DFT results

BaAgSF (space group P4/nmm), (102) surface, ending in AgF over BaS by r2SCAN => E_surf 0.49 J/m2
beta-FeSO4, (011) facet, top layer half a plane of FeO2, then O by r2SCAN+U => E_surf 0.55 J/m2
monoclinic intermetallic CeCoAl (space group C2/m, monoclinic), (20-1) facet, top layer Ce, then Al by r2SCAN => E_surf 1.27 J/m2
CaNiZnSi2 (space group I-4m2), (001) surface, ending in half a plane of Ca over Si by r2SCAN => E_surf 1.55 J/m2